{"formula": "SiCO4", "sg": "C2", "case": "at 7.5 GPa", "xc": "GGA-PBE", "computed direct band gap [eV]": 4.745}
{"formula": "Pt2S2SeTe", "sg": "Cm", "case": "uniaxial strain ε = -1% along [100]", "xc": "DFT-LDA", "maximum first-shell Te–neighbour separation r_max [angstrom]": 2.639, "mean strain normal to the load axis [%]": 0.222}